Compound  Space group  Method  Result
BaMgHgSb2  Pnma  HSE06+D3  calculated lowest direct bandgap 0.55 eV; theoretical density 6.79 g/cm^3; formation energy with respect to competing phases 39 meV atom⁻¹
Ag2Al2Se3S  C2  HSE06  calculated lowest direct bandgap 2.50 eV
V2MoO6  P42/mnm  HSE06  calculated lowest direct bandgap 0.19 eV
BONH2  Cc  HSE06  calculated lowest direct bandgap 7.75 eV